Computed values

gas-phase dissociative ionization e⁻ + TiCpH → TiCp⁺ + H + 2 e⁻ by ωB97M-V//ωB97X-D3(BJ) (remark: not checked against measurements) -> thermochemical threshold energy at 0 K 8.67 eV
InH2(CO) + H⁻ channel of DEA to gaseous InH3(CO) by CCSD(T)//ωB97X-D3(BJ) (remark: not checked against measurements) -> thermochemical threshold energy at 0 K 2.37 eV
the gas-phase dissociative electron attachment e⁻ + MgCp(SMe) → Mg(SMe)⁻ + Cp by PBE0-D3(BJ)//ωB97X-D3(BJ) (remark: not checked against measurements) -> thermochemical threshold energy at 0 K 2.11 eV
Br⁺ fragment ion production via e⁻ + ZnFBr → ZnF + Br⁺ + 2e⁻ in the gas phase by ωB97M-V//ωB97X-D3(BJ) (remark: not checked against measurements) -> thermochemical threshold energy at 0 K 15.50 eV
reaction ZrO(OH)2(g) + e⁻ → Zr(OH)2⁺(g) + O⁻(g) + e⁻ by B2GP-PLYP-D3(BJ)//ωB97X-D3(BJ) (remark: not checked against measurements) -> thermochemical threshold energy at 0 K 12.33 eV
gas-phase ion-pair formation e⁻ + B(tBu)Cl2 → B(tBu)Cl⁺ + Cl⁻ + e⁻ by r2SCAN-D4//ωB97X-D3(BJ) (remark: not checked against measurements) -> thermochemical threshold energy at 0 K 8.00 eV
MoS + Cl⁻ channel of DEA to gaseous MoSCl by PBE0-D3(BJ)//ωB97X-D3(BJ) (remark: not checked against measurements) -> thermochemical threshold energy at 0 K 0.85 eV
gas-phase ion-pair formation e⁻ + Si(nBu)F2 → SiF2⁻ + nBu⁺ (rearranged) + e⁻ by PBE0-D3(BJ)//ωB97X-D3(BJ) (remark: not checked against measurements) -> thermochemical threshold energy at 0 K 8.37 eV